First-principles data

When MoW₃Se₆Te₂ (space group P6̄m2) is calculated with DFT (PBEsol) (remark: doubtful: it includes the strain energy of another functional's geometry), the enthalpy of formation is -0.48 eV/atom.
In experiments on Pb3Y (Pm-3m), the formation enthalpy is -112.1 kJ/mol (direct isoperibol calorimetry). When Pb₃Y (space group Pm3̄m) is calculated with DFT (r2SCAN), the enthalpy of formation is -0.39 eV/atom.
We ran DFT (PBEsol) on TiNbSi4 (space group Amm2) and found that its enthalpy of formation is -0.59 eV/atom.
Measurements on YAlO3 (Pnma) find a formation enthalpy of -1813.4 kJ/mol (perovskite, 298 K). We ran optB88-vdW on yttrium monoaluminate (space group Pnma) and found that its enthalpy of formation is -3.73 eV/atom.
When GaAl₂P₃ (space group P3m1) is calculated with DFT (PBE), the enthalpy of formation is -0.56 eV/atom.
When Mn₂FeAgO₆ (space group R3) is calculated with DFT (PBEsol), the enthalpy of formation is -1.33 eV/atom.
We ran DFT (r2SCAN) on NbAl₂ (space group P6/mmm) (remark: doubtful: it includes the strain energy of another functional's geometry) and found that its enthalpy of formation is -0.27 eV/atom.
We ran DFT (PBEsol) on Zn₃Cd₂Se₅ (space group R3m) and found that its enthalpy of formation is -0.60 eV/atom.
When Ge₄SnSe₅ (space group R3̄m) is calculated with MACE-MPA-0 (machine-learned potential), the enthalpy of formation is -0.26 eV/atom.
We ran DFT (PBEsol) on Hf4AlN3 (space group P63/mmc) and found that its enthalpy of formation is -1.61 eV/atom.
When HgCoCa (space group Pmc2₁) is calculated with DFT (PBE), the enthalpy of formation is -0.02 eV/atom.
When NbNaS₃ (space group R3c) is calculated with DFT (PBEsol), the enthalpy of formation is -0.93 eV/atom.
When scandium orthoaluminate (space group R3m) is calculated with DFT (PBEsol), the enthalpy of formation is -3.35 eV/atom.
When NiCoSi₄ (space group P4/mmm) is calculated with DFT-LDA, the enthalpy of formation is -0.58 eV/atom.
We ran DFT-LDA on ReWS₄ (space group P6̄m2) and found that its enthalpy of formation is -0.77 eV/atom.
When Mo₂W₂S₇Se (space group Cm) is calculated with rev-vdW-DF2, the enthalpy of formation is -1.02 eV/atom.